CrO3Pb (space group No. 221) by r2SCAN+U → real dielectric function ε1(633 nm) 3.6, dielectric loss factor ε″ at 633 nm wavelength 1.5
Ca2N3W (space group No. 2) by DFT (r2SCAN) → conduction-band effective mass at 20° from [1−1−1] 0.70 mₑ, effective electron mass at 22° to the a direction 0.99 mₑ, conduction-band effective mass at 20° from [11−1] 1.1 mₑ
La2Rh4Sb3Ti (space group No. 115) by DFT (r2SCAN) → average Bader charge of La 1.55 e, average Bader charge of Ti 1.26 e, average Bader charge of Rh -1.00 e, average Bader charge of Sb -0.12 e
Ba2Pd3AuGa4 (space group P-4m2) by DFT (r2SCAN) → average Bader charge of Ba 1.27 e, average Bader charge of Pd -0.84 e, average Bader charge of Au -0.90 e, average Bader charge of Ga 0.22 e
B2GeIr5Sc2 (space group No. 127) by DFT (r2SCAN) → ε2^inter(3 eV) 17, ε2^inter(5 eV) 13
AgGe4Pd2 (space group No. 166) by DFT (r2SCAN) → Pd 4d projected DOS at the Fermi level (states/eV per Pd atom) 0.22, Ag 4d projected DOS at the Fermi level (states/eV per Ag atom) 0.11, Ge 4s projected DOS at the Fermi level (states/eV per Ge atom) 0.080, Ge 4p projected DOS at the Fermi level (states/eV per Ge atom) 0.42
TaRu3P2 (space group Pmc21) by DFT (r2SCAN) → unscreened free-electron (Drude) plasma energy 2.00 eV, lowest principal unscreened plasma frequency 1.28 eV, solar absorptivity of the opaque material 45 %, visible light transmittance of a 10 nm film 15 %, hyperbolic window width 0.00 eV, mean interband ε″ (800–2500 nm) 27
Ca4Al6O12S (space group I-43m) by DFT (r2SCAN) → Pugh's ductility index (B/G) 3.03, longitudinal sound velocity vL 7.46 km s⁻¹, transverse sound velocity 3.57 km s⁻¹, average sound velocity 4.01 km s⁻¹, Debye temperature 475 K, minimum lattice thermal conductivity κ_min 1.3 W m⁻¹ K⁻¹
La2OS2 (space group Ibam) by DFT (r2SCAN) → CBM effective mass 0.48 mₑ
ordered Ga0.5Al0.5N (space group No. 156) by DFT (r2SCAN) → electron effective mass in the ab plane 0.25 mₑ, me*[001] 0.25 mₑ
C8H6CrO3 (space group No. 14) by r2SCAN+rVV10 → energy spacing of the two uppermost valence bands 0.00 eV
AgCuPSe4 (space group No. 82) by r2SCAN+rVV10 (remark: metallic, and in good metals electrons carry most of the heat) → Pugh's ductility index (B/G) 5.17, longitudinal sound velocity vL 2.92 km s⁻¹, transverse sound velocity 1.15 km s⁻¹, average sound velocity 1.30 km s⁻¹, Debye temperature 134 K, minimum lattice thermal conductivity κ_min 0.35 W m⁻¹ K⁻¹
Ta4W3 (space group No. 8) by DFT (r2SCAN) → real dielectric function ε1(633 nm) 0.37, dielectric loss factor ε″ at 633 nm wavelength 21
Ni2O8SrV2 (space group No. 148) by r2SCAN+U → VB1–VB2 splitting in the spin channel of the VBM 0.23 eV
CuNi3Sc2Si4 (space group No. 115) by DFT (r2SCAN) → atomic volume 14 Å³/atom
ordered Sr0.7Ca0.3 (space group No. 12) by DFT (r2SCAN) → shortest Ca–Ca distance 3.93 Å, minimum Sr–Ca interatomic distance 4.01 Å, shortest Sr–Sr distance 4.06 Å